DFT results

the reaction Ir(EtCp)(cod)* + O* → Ir(cod)* + cyclo[C(CH2CH3)(O)CHCHCHCH]* on Ir(100) (cod: 1,5-cyclooctadiene) was studied in RPBE//rev-vdW-DF2 (remark: the path may rise further; only an estimate, as no saddle converged), where its activation barrier with respect to the separately adsorbed reactants equals 0.63 eV.
the reaction Rh(acac)3* + H* → Rh(acac)2* + Hacac* on Rh(211) precovered with 10.1 H per nm² (1.78 nm² cell, Hacac: acetylacetone (enol), acac: acetylacetonate) was studied in optB88-vdW//rev-vdW-DF2 (remark: the same calculation in rev-vdW-DF2 missed its lab check on clean surfaces' barriers; the barrier may be too low, as DFT didn't follow the whole path; a lower path may have been missed; only an estimate, as no saddle converged), where its activation barrier with respect to the separately adsorbed reactants equals 1.90 eV.
the surface reaction MoCl$_5$(ads) + Al(ads) → MoCl$_4$(ads) + AlCl(ads) on Mo(110) bearing 14.3 preadsorbed Al per nm² (slab area 1.12 × 10⁻¹⁴ cm² per cell) was studied in r2SCAN+rVV10//rev-vdW-DF2 (remark: the same calculation in rev-vdW-DF2 missed its lab check on clean surfaces' barriers; it may split as it lands; a lower path, on which other bonds change too, may exist), where its activation barrier with respect to the separately adsorbed reactants equals 1.00 eV.
the reaction Zr(N(CH3)2)* + H* → Zr* + HN(CH3)2* on Al-terminated D023-ZrAl3(110) was studied in r2SCAN+rVV10//rev-vdW-DF2 (remark: the same calculation in rev-vdW-DF2 missed its lab check), where its activation barrier with respect to the separately adsorbed reactants equals 2.22 eV.
Within r2SCAN+rVV10//rev-vdW-DF2, the surface reaction H$_2$O(ads) + F(ads) → HF(ads) + OH(ads) on Ru(0001) bearing 11.8 preadsorbed F per nm² (slab area 1.02 × 10⁻¹⁴ cm² per cell) (remark: the same calculation in rev-vdW-DF2 missed its lab check on clean surfaces' barriers) is found to have an activation barrier with respect to the separately adsorbed reactants of 0.84 eV.
Within r2SCAN+rVV10//rev-vdW-DF2, the reaction NiCl2* + SiCl3* → NiCl* + SiCl4* on Ni/Si-terminated NiSi(010) (axes b < a < c) (remark: the same calculation in rev-vdW-DF2 missed its lab check; the top lies below the separated reactants or products) is found to have an activation barrier with respect to the separately adsorbed reactants of 0.69 eV.
the reaction MoH2Cp2* + H* → MoHCp2* + H2* on Si-terminated tetragonal MoSi2(112) precovered with 7.3 H per nm² (slab area 1.65 × 10⁻¹⁴ cm² per cell) was studied in optB88-vdW//rev-vdW-DF2 (remark: the same calculation in rev-vdW-DF2 missed its lab check on clean surfaces' barriers; the surface itself rearranges), where its activation barrier with respect to the separately adsorbed reactants equals 1.03 eV.
the Langmuir–Hinshelwood reaction of Ta(CH$_3$O)$_4$(NH)* with H* yielding Ta(CH$_3$O)$_3$(NH)* and CH$_3$OH* on N-terminated epsilon-TaN(10$\bar{1}$1) was studied in r2SCAN+rVV10//rev-vdW-DF2 (remark: the same calculation in rev-vdW-DF2 missed its lab check; only an estimate, as no saddle converged), where its activation barrier with respect to the separately adsorbed reactants equals 1.46 eV.
the reaction CCHCHCHCCHCHC* + O* → CCHCHCCCHCHC* + OH* on the Pt(111) surface was studied in optB88-vdW//rev-vdW-DF2 (remark: the same calculation in rev-vdW-DF2 missed its lab check), where its activation barrier with respect to the separately adsorbed reactants equals 0.97 eV.